First-principles data

| Crystal | Case | Functional | Remark | Result |
|---|---|---|---|---|
| an isolated pair of neutral Fe and La atoms | lowest electronic state found, relative to the separate atoms | scalar-relativistic Hartree-Fock | not checked against measurements | interaction energy (0.7 Å apart) 674.7 eV; interaction energy (0.8 Å apart) 402.4 eV; interaction energy (0.9 Å apart) 240.3 eV; interaction energy (1 Å apart) 145.5 eV; interaction energy (1.1 Å apart) 90.08 eV; interaction energy (1.2 Å apart) 57.25 eV |
| YAG (Y$_{3}$Al$_{5}$O$_{12}$) | substitutional S impurity at the O site (SO) | DD-RSH-CAM | an unsure finite-size correction; the host's gap may be too wide | transition level above valence band (+6/+4) 2.60 eV; transition level below conduction band (+6/+4) 5.49 eV |
| low quartz (SiO$_{2}$) | substitutional Au impurity at the Si site (AuSi), charge 0, spin 1/2, about C1 symmetry, nucleus: Si with 4 O at 1.60 to 1.65 Å, 1.65 Å from the atom with the most spin | r2SCAN on HSE06 geometries | - | net spin on the atom (in its Voronoi cell) -0.003 electrons |
| B in place of one Mo atom 1.1 Å below the Si-terminated tetragonal MoSi2(112) surface | B relaxes off the site | r2SCAN+rVV10 on rescaled rev-vdW-DF2 geometries | the same calculation in rev-vdW-DF2 missed its lab check on pure metals; metastable, as a structure with a displaced host atom lies lower; reference state: metastable, as the impurity lies lower away from the site | segregation energy (from the like site 5.0 Å deep, negative if this site is favored) -1.26 eV |